According to PBEsol at r2SCAN's lattice, a substitutional boron dopant paired with a copper interstitial defect in diamond cubic elemental silicon (charge 0, C3v symmetry) (remark: further local modes may be missing) has a length of the shortest B–Si bond at the defect center in a supercell of 64 lattice sites with single-k-point sampling of 2.069 Å.